Simulation summary

Task: estimate the PET-MAD-S 1.6 (machine-learned potential) result for a neutral Ni vacancy in NiB [Cmcm] (24-atom cell, B-rich).
Answer: formation energy 1.25 eV

Q: What does BLYP give for a Ga3PAsSb(11-20) slab [P3m1] (6.1 Å thick film)?
A: The VBM depth below vacuum is 4.57 eV.

Task: estimate the HSE06@PBE result for the (001) face of YNbO4 (yttrium orthoniobate) [P2/c] (5.3 Å thick film).
Answer: calculated band-gap energy 6.08 eV
Experiment gives bulk YNbO4 (C2/c) an optical gap of 4.3 eV (luminescence excitation spectrum).

Task: estimate the r2SCAN result for zircon-type BNbO4 (remark: doubtful: it includes the strain energy of another functional's geometry).
Answer: formation enthalpy -2.84 eV per atom

Q: What does rev-vdW-DF2 give for an atomically thin sheet of α-germanium(II) selenide [Pnma] (2-layer stack) (remark: doubtful)?
A: The cleavage energy is 0.48 J/m^2.

Task: estimate the PBEsol result for In_Cd in MgCdTe2 [P-4m2] (12.5% In doping).
Answer: net magnetic moment of the simulation cell (spin only) 0.921 Bohr magnetons and largest atomic spin magnetic moment 0.193 Bohr magnetons

Task: estimate the HSE06@PBE result for an alpha-anhydrous cadmium sulfate(100) slab [Pmn21] (16.4 Å thick film).
Answer: calculated min. direct gap 4.944 eV

Task: estimate the r2SCAN+rVV10 result for an α-zirconium monosilicide(001) slab [Pnma] (7.9 Å thick film) (remark: doubtful: it includes the strain energy of another functional's geometry).
Answer: specific surface energy 2.61 J/m^2

Task: estimate the PBEsol result for Sr2SeS [P4/mmm].
Answer: Debye temperature derived from elastic moduli 297.3 K

Task: estimate the PET-OMat-S (machine-learned potential) result for In2Al2P3As [Cm].
Answer: largest normal-mode wavenumber at the simulation cell's Brillouin-zone center 417.1 cm-1

Q: What does PBE give for an Ag3Cl2Br(100) slab [Immm] (8.0 Å thick film)?
A: The VBM depth below vacuum is 5.79 eV.

Q: What does CHGNet 0.3.0 (machine-learned potential) give for the (010) face of Li2CuO2 (dilithium cuprate) [Immm] (5.4 Å thick film)?
A: The specific surface energy is 0.50 J/m^2.

Q: What does LDA give for an orthorhombic zinc silicon nitride(010) slab (9.4 Å thick film)?
A: The VBM depth below vacuum is 6.26 eV.

Task: estimate the PBEsol result for S_N (next to 6 Zr) in Hf2Zr2CN3 [R3m] (site fraction 1/12) (remark: doubtful).
Answer: substitutional energy 1.89 eV

Task: estimate the PBEsol result for V_P (q = 0) (site 1 of 2) in SrZrNi4P4 [C2/m] (30 atoms per supercell).
Answer: avg. 1NN radial relaxation around the defect (+ outward, − inward) 0.100 Å and largest displacement of a host atom 0.366 Å

Q: What does RPBE give for the (010) face of TiSi2 (titanium disilicide) [Immm] (15.4 Å thick film) (remark: doubtful: it includes the strain energy of another functional's geometry)?
A: The specific surface energy is 1.65 J/m^2.

Task: estimate the PBEsol result for an alpha-NbPd3(100) slab (5.8 Å thick film).
Answer: specific surface energy 2.47 J/m^2

Task: estimate the LDA result for a NiCu3(11-20) slab [R-3m] (3.7 Å thick film).
Answer: work function φ 4.85 eV

Q: What does PBEsol give for F substituting for O in a sheet of YOI (1 in 8)?
A: The work function φ is 2.85 eV.

Task: estimate the PBE result for TiNi [P4/mmm].
Answer: electronic density of states near the Fermi level (within about 0.4 eV) 1.406 states/eV per atom, polarization-averaged intraband plasma energy 5.788 eV, intraband plasma frequency ωp (E ∥ ab) 5.709 eV, c-axis unscreened plasma energy 5.944 eV, directionally averaged resistivity–mean free path product 5.320 10⁻¹⁶ Ω m² and ρλ figure of merit for basal-plane transport 5.429 10⁻¹⁶ Ω m²

Q: What does PBEsol give for Ga_Ge in GeSiO4 [C2221] (site fraction 1/4)?
A: The substitutional energy is 2.16 eV.

Task: estimate the r2SCAN result for SrGaGe [P-6m2].
Answer: mass per unit volume 5.131 g/cc and avg. NN distance rNN 2.780 Å

Q: What does PBE+rVV10L give for an α-elemental gallium(010) slab (3.9 Å thick film)?
A: The work function φ is 4.09 eV.
In experiments on Ga (Cmce), the work function is 4.2 eV (metallic).

Task: estimate the PBEsol result for a sheet of CrNbSe4.
Answer: work function φ 5.08 eV